First-principles data

| crystal | symmetry | system | functional | result |
|---|---|---|---|---|
| Pd₅Ni₄ | Immm | uniaxial [100] strain of -2% | MEAM (force field) | strain energy 3.343 meV atom⁻¹; axial stress under uniaxial loading (tensile positive) -4.228 GPa |
| In₆GaAlN₈ | P3m1 | biaxially strained by -1.2% in the (0001) plane | GFN1-xTB (tight binding) | strain energy 2.227 meV atom⁻¹; mean biaxial stress (tension positive) -1.881 GPa |
| SnPbMg₂Se₂Te₂ | P3m1 | -3% biaxial strain parallel to (0001), zero out-of-plane strain | PET-OMAD-S (machine-learned potential) | strain energy 13.01 meV atom⁻¹; mean biaxial stress (tension positive) -2.355 GPa |
| Mn₂FeAl₃ | P4/mmm | biaxially strained by -1% in the (001) plane | PET-OMat-S (machine-learned potential) | strain energy 0.388 meV atom⁻¹; mean biaxial stress (tension positive) -0.478 GPa |